Calculated properties

LDA predicts that a freestanding sheet of tungsten sulfide selenide in C2/m (1 layer) has an ionization energy of 5.64 eV.
PBE+D3(BJ) predicts that a sheet of HfSSe in C2/m (1 layer) has an ionization energy of 5.71 eV.
r²SCAN+D3(BJ) gives the ordered In₀.₅Ga₀.₅As(0 1 0) surface in Cm (8.3 Å film) an ionization energy of 5.17 eV.
HSE06@PBE predicts that the silicon(IV) oxide(0 1 0) surface in Pna2₁ (10.6 Å film) has an ionization energy of 9.41 eV. Experimentally, SiO2 (amorphous) has an ionisation energy of 9.4 eV.
RPBE+D3 gives a freestanding sheet of Janus SnSSe in P3m1 (5 layers) (remark: doubtful: the run may have ended in a false, metastable or unconverged electronic or spin state) an ionization energy of 5.26 eV.
HSE06@PBE gives the (0001) facet of hexagonal diamond (carbon) (8.3 Å film, hydrogen-capped) an ionization energy of 3.93 eV.
AM05 gives a neutral tellurium antisite on the selenium site (next to 1 Al and 2 In) in a sheet of Al2 In2 Se3 Te3 (20-atom cell) (remark: doubtful) an ionization energy of 5.15 eV.
PBE predicts that the (11-20) surface of Mg2PCl in P-6m2 (11.2 Å film) has an ionization energy of 4.90 eV.
RPBE predicts that the (010) surface of InGaAlAs3 in Imm2 (6.2 Å film) has an ionization energy of 4.92 eV.
MS2 predicts that a sheet of PbHgTe2 in P3m1 (3 layers) (remark: doubtful) has an ionization energy of 4.97 eV.
r2SCAN gives a freestanding sheet of antimony orthophosphate an ionization energy of 6.99 eV.
PBE gives a freestanding sheet of Mo2 S2 Se1 Te1 in Pm (2 layers) (remark: doubtful) an ionization energy of 4.29 eV.
PBE predicts that the Al1 In1 P1 Sb1(11-20) surface in R3m (4.3 Å film) has an ionization energy of 5.34 eV.
HSE06@PBE predicts that the As1 Cl1 In1 Li1(11-20) surface in R3m (8.4 Å film) has an ionization energy of 5.67 eV.
optB86b-vdW gives a freestanding sheet of β-indium(II) selenide (3 layers) an ionization energy of 5.67 eV.
LDA predicts that the zinc-blende ZnO(1 1 0) surface (9.8 Å film) has an ionization energy of 6.41 eV. Measurements on ZnO (P63mc) find an ionisation energy of 7.82 eV (photothreshold).